| Crystal | Case | Method | Remark | Segregation energy from its most stable site in bulk Cu (negative if bound) [eV] |
|---|---|---|---|---|
| interstitial O at the asymmetric 52.2° grain boundary (3 -4 0)/(2 -11 10) (Σ75) in fcc Cu | site ranked 31 of 96 from the most stable by a learned potential, 1.04 solute atoms per nm² | PBEsol | not checked against measurements | -0.87 |